VIn7Ga8Sb16 (I-42m); r2SCAN+rVV10; shear modulus: 26 GPa; Young's modulus: 66 GPa
NiGeTeO6 (P312), (0001) face; r2SCAN (remark: may be polar); surface energy: 1.8 J/m2